Simulation summary

PBE0-D3(BJ)//ωB97X-D3(BJ) gives the gas-phase dissociative electron attachment e⁻ + GeMe3F → GeMe3 + F⁻ (remark: not checked against measurements) an Eth (thermochemical, 0 K) of 2.38 eV.

r2SCAN-D4//ωB97X-D3(BJ) gives the gas-phase dissociative ionization e⁻ + RuCp2 → RuCp + Cp⁺ + 2 e⁻ (remark: not checked against measurements) an Eth (thermochemical, 0 K) of 14.06 eV.